DFT results

At the PBE0-D3(BJ)//ωB97X-D3(BJ) level, the reaction SiHF3(g) + e⁻ → SiHF2⁺(g) + F(g) + 2e⁻ (remark: not checked against measurements) shows an Eth (thermochemical, 0 K) of 15.23 eV.